First-principles data

trigonal Mg₈S₅Se₂Te (P3m1) by PET-OMat-S (machine-learned potential) => polycrystalline shear modulus in the Voigt-Reuss-Hill approximation 17.07 GPa, E_VRH 45.76 GPa, elastic stiffness constant C11 71.60 GPa, elastic stiffness constant C12 38.19 GPa, elastic stiffness constant C13 31.72 GPa, elastic stiffness constant C33 82.61 GPa
cubic MoTlF₆ (Fm3̄m) by MACE-MPA-0 (machine-learned potential) => polycrystalline shear modulus in the Voigt-Reuss-Hill approximation 2.76 GPa, E_VRH 7.72 GPa, elastic stiffness constant C11 21.48 GPa, elastic stiffness constant C12 8.54 GPa, elastic stiffness constant C44 1.42 GPa, ν_VRH 0.400
tetragonal CsRbNiH₄ (I4̄m2) by PET-OMat-S (machine-learned potential) => polycrystalline shear modulus in the Voigt-Reuss-Hill approximation 5.68 GPa, E_VRH 14.84 GPa, elastic stiffness constant C11 18.38 GPa, elastic stiffness constant C12 11.47 GPa, elastic stiffness constant C13 6.73 GPa, elastic stiffness constant C33 28.90 GPa
HfMoSi2C4 (P3m1) by MACE-MPA-0 (machine-learned potential) (remark: doubtful: it relaxed to a cell whose proportions differ from the given one's by over 8%) => polycrystalline shear modulus in the Voigt-Reuss-Hill approximation 55.69 GPa, E_VRH 151.4 GPa, elastic stiffness constant C11 282.1 GPa, elastic stiffness constant C12 139.2 GPa, elastic stiffness constant C13 129.3 GPa, elastic stiffness constant C33 252.3 GPa
tetragonal HfTa₄MoSi₄ (P4/m) by MACE-MPA-0 (machine-learned potential) => polycrystalline shear modulus in the Voigt-Reuss-Hill approximation 119.8 GPa, E_VRH 304.1 GPa, elastic stiffness constant C11 372.4 GPa, elastic stiffness constant C12 140.4 GPa, elastic stiffness constant C13 158.4 GPa, elastic stiffness constant C33 318.4 GPa
L21 MnCo₂Al by HSE06 hybrid DFT (remark: doubtful) => polycrystalline shear modulus in the Voigt-Reuss-Hill approximation 72.46 GPa, E_VRH 172.2 GPa, elastic stiffness constant C11 146.3 GPa, elastic stiffness constant C12 64.82 GPa, elastic stiffness constant C44 106.5 GPa, ν_VRH 0.188
trigonal CsGeBiI₆ (P3̄1m) by MACE-MPA-0 (machine-learned potential) => polycrystalline shear modulus in the Voigt-Reuss-Hill approximation 2.33 GPa, E_VRH 6.39 GPa, max. Γ phonon freq. (computed cell) 186.4 cm⁻¹, energy relative to the P312 ordering 48.87 meV atom⁻¹, ν_VRH 0.373, longitudinal acoustic velocity (polycrystalline average) 1.646 km s⁻¹
triclinic HgZnSeTe (P1), ordering with P1 symmetry, 58% of pairs unlike by Stillinger-Weber (force field) => polycrystalline shear modulus in the Voigt-Reuss-Hill approximation 21.59 GPa, E_VRH 57.48 GPa, max. Γ phonon freq. (computed cell) 304.0 cm⁻¹, energy relative to the Cc ordering 3.841 meV atom⁻¹, ν_VRH 0.331, longitudinal acoustic velocity (polycrystalline average) 3.494 km s⁻¹
NiPtPd4Au2 (I4/mmm) by EAM (force field) => polycrystalline shear modulus in the Voigt-Reuss-Hill approximation 48.64 GPa, E_VRH 133.9 GPa, elastic stiffness constant C11 223.8 GPa, elastic stiffness constant C12 169.4 GPa, elastic stiffness constant C13 159.0 GPa, elastic stiffness constant C33 210.9 GPa
orthorhombic Hf₂NbB₄ (Immm) by PET-MAD-S 1.6 (machine-learned potential) => polycrystalline shear modulus in the Voigt-Reuss-Hill approximation 168.6 GPa, E_VRH 391.2 GPa, ν_VRH 0.160, longitudinal acoustic velocity (polycrystalline average) 6.319 km s⁻¹, polycrystalline shear wave velocity 4.019 km s⁻¹, θD from elastic constants 587.8 K
trigonal Hf₂ZrS₄Se₂ (P3̄m1) by SevenNet-0+D3(BJ) (machine-learned potential) => polycrystalline shear modulus in the Voigt-Reuss-Hill approximation 22.69 GPa, E_VRH 57.26 GPa, elastic stiffness constant C11 118.2 GPa, elastic stiffness constant C12 35.66 GPa, elastic stiffness constant C13 16.45 GPa, elastic stiffness constant C33 41.04 GPa
tetragonal HfMn₂Ni₉ (I4/mmm), ordering with I4/mmm symmetry, 67% of pairs unlike by PET-OMat-S (machine-learned potential) => polycrystalline shear modulus in the Voigt-Reuss-Hill approximation 86.19 GPa, E_VRH 221.3 GPa, max. Γ phonon freq. (computed cell) 288.5 cm⁻¹, energy relative to the P4/mmm ordering 14.88 meV atom⁻¹, ν_VRH 0.284, longitudinal acoustic velocity (polycrystalline average) 5.454 km s⁻¹